formula & symmetry & case & method & result \\
\hline
Y$_{2}$MnO$_{4}$(AsO$_{4}$) & I$\bar{4}$m2, no. 119 & (110) face, 2 O termination above YMn and, on the other side, 2 O termination above YAs & r²SCAN+U & averaged surface energy E$_{surf}$ 0.94 J/m²; position of filled surface states above the valence band edge 0.40 eV; average isotropic surface stress (positive = tensile) 1.7 N/m \\
(001)-oriented HfRh$_{4}$Zn$_{3}$ surface & P4/mmm, no. 123 & 2 Zn termination above 2 Rh and, on the other side, 2 Rh termination above HfZn & r2SCAN & averaged surface energy E$_{surf}$ 2.03 J/m²; average isotropic surface stress (positive = tensile) 1.1 N/m \\
(111)-oriented Dy$_{3}$SnC surface & Pm$\bar{3}$m, no. 221 & C termination above Dy$_{3}$Sn and, on the other side, Dy$_{3}$Sn termination above C & r2SCAN & averaged surface energy E$_{surf}$ 1.64 J/m²; average isotropic surface stress (positive = tensile) 0.7 N/m \\
(10$\bar{1}$1)-oriented CuGeAsS surface & R3m, no. 160 & half a plane of S termination above Cu and, on the other side, half a plane of S termination above Ge & r2SCAN & averaged surface energy E$_{surf}$ 0.81 J/m²; average isotropic surface stress (positive = tensile) 1.2 N/m \\
(101)-oriented Pd$_{5}$AlSi surface & P4/mmm, no. 123 & Pd termination above Pd and Pd and, on the other side, Pd termination above Pd and AlSi & r2SCAN & averaged surface energy E$_{surf}$ 1.60 J/m²; average isotropic surface stress (positive = tensile) 1.9 N/m \\
(211)-oriented Ca$_{6}$Ag$_{16}$N surface & Im$\bar{3}$m, no. 229 & half a plane of Ag termination above Ca$_{2}$Ag$_{2}$ and, on the other side, half a plane of Ag termination above Ag & r2SCAN & averaged surface energy E$_{surf}$ 0.90 J/m²; average isotropic surface stress (positive = tensile) 0.6 N/m \\
(001)-oriented Y$_{7}$In$_{3}$N$_{2}$ surface & Cmmm, no. 65 & Y$_{2}$In$_{3}$ termination above Y$_{5}$N$_{2}$ and, on the other side, Y$_{5}$N$_{2}$ termination above Y$_{2}$In$_{3}$ & r2SCAN & averaged surface energy E$_{surf}$ 1.21 J/m²; average isotropic surface stress (positive = tensile) 1.6 N/m \\
(101)-oriented ZnAl$_{2}$GeN$_{4}$ surface & I$\bar{4}$2m, no. 121 & half a plane of Zn termination above N & r2SCAN & averaged surface energy E$_{surf}$ 2.87 J/m²; position of filled surface states above the valence band edge 1.28 eV; E$_{CBM}$ − E$_{SS}$ (lowest unoccupied surface state) 0.84 eV; average isotropic surface stress (positive = tensile) -0.9 N/m \\
Ba3Sn5 & Cmcm & (001) surface, ending in 2 Ba over Sn and, on the other side, ending in Sn over BaSn3 & r2SCAN & averaged surface energy E$_{surf}$ 0.65 J/m²; average isotropic surface stress (positive = tensile) 0.4 N/m \\
BaPtSb & P-6m2 & (10-11) surface, ending in Pt over Ba and, on the other side, ending in Sb over Ba & r²SCAN+rVV10 & averaged surface energy E$_{surf}$ 0.80 J/m²; average isotropic surface stress (positive = tensile) 0.3 N/m \\
(0001)-oriented LaMg$_{2}$Al$_{9}$ surface & R$\bar{3}$m, no. 166 & half a plane of Mg termination above Al and, on the other side, half a plane of Mg termination above 3 Al & r2SCAN & averaged surface energy E$_{surf}$ 0.93 J/m²; average isotropic surface stress (positive = tensile) 0.9 N/m \\
Sr6Al7O16 & I-43d & (211) surface, ending in half a plane of O over O and SrO2 and, on the other side, ending in half a plane of O over O and Sr & r2SCAN & averaged surface energy E$_{surf}$ 1.19 J/m²; average isotropic surface stress (positive = tensile) 0.2 N/m \\
Cd4BeTe5 & I-4 & (132) surface, ending in Te over Cd4BeTe3 & r²SCAN+rVV10 & averaged surface energy E$_{surf}$ 0.40 J/m²; average isotropic surface stress (positive = tensile) 0.3 N/m \\
(100)-oriented CoIrZn$_{6}$ surface & Pmm2, no. 25 & CoZn$_{3}$ termination above IrZn$_{3}$ and, on the other side, IrZn$_{3}$ termination above CoZn$_{3}$ & r2SCAN & averaged surface energy E$_{surf}$ 1.22 J/m²; average isotropic surface stress (positive = tensile) 3.2 N/m \\
(111)-oriented ScMgCo$_{4}$ surface & F$\bar{4}$3m, no. 216 & Co termination above Sc and, on the other side, Mg termination above 3 Co & r2SCAN & averaged surface energy E$_{surf}$ 1.97 J/m²; average isotropic surface stress (positive = tensile) 1.9 N/m \\
Ca11Bi10 & I4/mmm & (001) surface, ending in 4 Ca over Bi and, on the other side, ending in Ca4Bi8 over 4 Ca & r²SCAN+rVV10 & averaged surface energy E$_{surf}$ 0.74 J/m²; average isotropic surface stress (positive = tensile) 0.5 N/m \\